| formula | symmetry | case | experimental value | theory | remark | surface energy [J/m2] |
|---|---|---|---|---|---|---|
| MoGeSi | I4mm | (110) surface, 11.5 Å film | - | DFT (LDA) | doubtful: it includes the strain energy of another functional's geometry | 2.28 |
| ScInAl2O6 | P-3m1 | (10-10) surface, 5.6 Å film | - | SevenNet-l3i5 (machine-learned potential) | - | 0.85 |
| Hg₂SeTe | P3m1 | (11-20) face, slab thickness = 11.2 Å | - | r²SCAN+SOC | doubtful: it includes the strain energy of another functional's geometry | 0.10 |
| MnCu | R-3m | (11-20) face, slab thickness = 6.4 Å | - | PET-OMat-S (machine-learned potential) | not the ground state | 1.74 |
| ZnBi | Pbca | (010) surface, 8.1 Å film | - | WC | doubtful: it includes the strain energy of another functional's geometry | 0.14 |
| HfTiC₂ | R-3m | (11-20) face, slab thickness = 6.3 Å | - | DFT (LDA) | - | 3.89 |
| θ-Al₂O₃ | C2/m | (001) face, slab thickness = 5.5 Å | Al2O3 (phase not stated): mean surface energy = 0.905 J/m² (face) | DFT-PBE | doubtful: it includes the strain energy of another functional's geometry | 1.25 |
| TiAl3-type Pd3In | I4/mmm | (100) surface, 4.1 Å film | - | DFT-PBEsol | - | 1.64 |
| AlGaO₃ | R3c | (11-20) face, slab thickness = 4.9 Å | - | PBE+D4 | doubtful: it includes the strain energy of another functional's geometry | 1.96 |
| Co₂GeSi | P2₁ | (100) face, slab thickness = 18.1 Å | - | DFT-PBE | - | 1.45 |
| MgSiO₃ | C2/m | (100) face, slab thickness = 6.3 Å | - | rigid-ion Morse (force field) | - | 0.86 |
| Nb | - | (110) face, slab thickness = 18.5 Å | Nb (Im-3m): mean surface energy = 2.1 J/m² (high temperature, printed temperature unit doubtful) | MEAM (force field) | - | 2.27 |
| AlBN₂ | P3m1 | (11-20) face, slab thickness = 4.3 Å | - | WC | doubtful: it includes the strain energy of another functional's geometry | 1.56 |
| GeSiO₄ | P2₁ | (001) face, slab thickness = 7.0 Å | - | PW91 | doubtful: it includes the strain energy of another functional's geometry | 1.46 |
| TiTaO₄ | I4₁md | (110) face, slab thickness = 4.8 Å | - | DFT-r2SCAN | doubtful: it includes the strain energy of another functional's geometry | 1.21 |
| W3Ge2Si4 | C2/m | (100) surface, 17.9 Å film | - | RPBE | doubtful: it includes the strain energy of another functional's geometry | 2.28 |
| TiMoC | P3m1 | (11-20) surface, 7.5 Å film | - | SevenNet-0 (machine-learned potential) | - | 2.59 |
| TiSi | Cmmm | (010) surface, 12.4 Å film | - | DFT-PBEsol | - | 1.37 |
| Y₂Sc₃N₅ | C2/m | (100) face, slab thickness = 19.1 Å | - | DFT-PBE | - | 2.84 |
| InAl₄P₃As₂ | Cm | (010) face, slab thickness = 6.0 Å | - | DFT-PBE | - | 0.78 |
| MgZnSe₂ | R3m | (11-20) face, slab thickness = 6.1 Å | - | SevenNet-l3i5+D3(BJ) (machine-learned potential) | - | 0.66 |
| CoPdSi₂ | P2₁ | (100) face, slab thickness = 13.8 Å | - | DFT-PBEsol | - | 1.12 |
| Zn₂SO | P4/mmm | (110) face, slab thickness = 4.7 Å | - | MACE-MPA-0 (machine-learned potential) | - | -0.05 |
| tistarite (Ti₂O₃) | - | (0001) face, slab thickness = 9.3 Å | - | DFT-PBE | doubtful: it includes the strain energy of another functional's geometry | 1.60 |